DFT results

transition-state theory on HSE06-D3(BJ)//r2SCAN+rVV10 gives the reaction C2H4(g) → C2H4* (addition to dangling bonds; one C atom bonds to the bare site) at a bare C atom on otherwise H-terminated diamond (111) surface (adjacent C-H group, surface supercell of 0.88 nm²) (remark: r2SCAN+rVV10 missed its lab check on barriers; a barrierless path may exist) a log10 of the rate of crossing the barrier in s⁻¹ (from the gas at 1 Torr, per free site, 700 °C) of 1.4, a log10 of the rate of crossing the barrier in s⁻¹ (from the gas at 1 Torr, per free site, 900 °C) of 1.6 and a log10 of the rate of crossing the barrier in s⁻¹ (from the gas at 1 Torr, per free site, 1100 °C) of 1.8.
transition-state theory on r2SCAN+rVV10 predicts that the etch step HBr(g) → Br (on 1 Al) + H (on 1 O) (HBr splitting its H-Br bond, starting over Al and O) on amorphous Al2O3 surface with 7.2 fluorine atoms per square nanometer (lateral cell size: 1.11 nm²) (remark: not checked against measurements; a lower path may exist; a surface atom is also pulled from its site; one patch of a glass that a learned potential made; the surface is metastable, as it has a lower form) has a log10 of the rate of crossing the barrier in s⁻¹ (from the gas at 1 Torr, per free site, 600 °C) of 4.3, a log10 of the rate constant of crossing the barrier in s⁻¹ (from the adsorbed state, 25 °C) of 7.1, a log10 of the rate constant of crossing the barrier in s⁻¹ (from the adsorbed state, 250 °C) of 9.6 and a log10 of the rate constant of crossing the barrier in s⁻¹ (from the adsorbed state, 600 °C) of 11.0.
transition-state theory on rev-vdW-DF2//r2SCAN+rVV10 gives the reaction O-ZrCl3* + H → O-ZrCl2* + HCl (ligand's removal by a hydrogen atom; following O-H* + ZrCl4 → O-ZrCl3* + HCl; the grafted Zr is bonded to one O and one OH of the surface) on (101) face of α-cristobalite (SiO2) bearing 4.9 single silanols (≡Si–OH) per square nanometre (computational cell spanning 1.63 nm^2) (remark: not checked against measurements; the products lie above the transition state) a log10 of the rate of crossing the barrier in s⁻¹ (from the gas at 1 Torr, per free site, 100 °C) of 4.7, a log10 of the rate of crossing the barrier in s⁻¹ (from the gas at 1 Torr, per free site, 200 °C) of 4.9, a log10 of the rate of crossing the barrier in s⁻¹ (from the gas at 1 Torr, per free site, 300 °C) of 5.0 and a log10 of the rate of crossing the barrier in s⁻¹ (from the gas at 1 Torr, per free site, 400 °C) of 5.1.
transition-state theory on rev-vdW-DF2//r2SCAN+rVV10 gives the etch step (*Si)(*SiH)2SiH + CF2(g) → (*Si)(*SiH)SiH-CF2-*SiH (CF2 inserting into the Si-Si chain bond) on hydrogen-terminated silicon (110) with one Si-H bond per top-layer atom (lateral cell size: 1.25 nm²) (remark: r2SCAN+rVV10 missed its lab check on barriers) a log10 of the rate of crossing the barrier in s⁻¹ (from the gas at 1 Torr, per free site, 25 °C) of -2.9, a log10 of the rate of crossing the barrier in s⁻¹ (from the gas at 1 Torr, per free site, 250 °C) of -1.1, a log10 of the rate of crossing the barrier in s⁻¹ (from the gas at 1 Torr, per free site, 600 °C) of -0.1 and a log10 of the rate constant of crossing the barrier in s⁻¹ (from the adsorbed state, 25 °C) of 5.4.